DFT results

rev-vdW-DF2 predicts that the reaction MoHCp(CO)3* → MoCp(CO)3* + H* on Mo(110) precovered with 1.7 (Cp) per nm² (in-plane cell area 1.75 nm²) (remark: this method missed its lab check on clean surfaces' barriers) has an apparent activation energy relative to the gas-phase reactant of -5.63 eV. TASK predicts that S_O near the a-HfO$_2$/monolayer MoS$_2$ interface (1.2 Å deep in the a-HfO$_2$ layer measured from interface 1, bonded to 3 Hf) (remark: one site in one model; shallow levels aren't counted; includes a wider rearrangement of the stack; a more oxidized form may be more stable; a charge that is stable in HSE06 wasn't tried in r2SCAN) has an equilibrium charge state at E$_F$ = E$_{VBM}$ of monolayer MoS$_2$ of 6 e and a most stable charge state for E$_F$ at the CBM of single-layer MoS$_2$ of 0.00 e. harmonic transition-state theory on r2SCAN+rVV10//rev-vdW-DF2 gives the reaction HCOOH* → COOH* + H* on Ir(211) precovered with 1.6 hfac per nm² (1.82 nm² cell, hfac: hexafluoroacetylacetonate) (remark: the same calculation in rev-vdW-DF2 missed its lab check on clean surfaces' barriers; the barrier may be too high, as the path starts above the reactants' lowest state; the path may rise further; any barrier to entering the layer is left out; only an estimate, as no saddle converged) a log10 of the reactive sticking coefficient at 300 °C, neglecting site blocking by the layer of 0.0. unimolecular rate theory on ωB97M(2)//PBE0-D3(BJ) gives gaseous NbCp(CO)4 (10 Pa in 100 Pa of N2) (remark: the same calculation in ωB97M-V missed its lab check on main-group rates; the fastest channel needs a change of spin, so may be far slower; a ground state's spin is unsure) a log10 of the upper-bound overall first-order rate of one-step unimolecular decomposition in s⁻¹ at 100 °C of -7.8, a log10 of the upper-bound overall first-order rate of one-step unimolecular decomposition in s⁻¹ at 200 °C of -2.1, a log10 of the upper-bound overall first-order rate of one-step unimolecular decomposition in s⁻¹ at 300 °C of 1.6, a log10 of the upper-bound overall first-order rate of one-step unimolecular decomposition in s⁻¹ at 400 °C of 4.2 and a temperature where the upper bound to the summed rate of one-step unimolecular decomposition pathways equals 0.01 s⁻¹ of 205 °C.